Simulation summary

| crystal | symmetry | theory | remark | result |
|---|---|---|---|---|
| barium copper silicide BaCu2Si | Pmmn | rev-vdW-DF2 | - | V/N 21 Å3/atom |
| Ga2Li2S2SeTe | P1 | vdW-DF3-opt2 | doubtful: it includes the strain energy of another functional's geometry | E_mix (ref. LiGaSTe and LiGaSSe, both Cc) 4.481 meV per atom |